formula & space group & theory & formation energy from the elements [eV atom⁻¹] \\
\hline
tetragonal RaSeS2 & P-421m, #113 & r2SCAN+rVV10 & -1.26 \\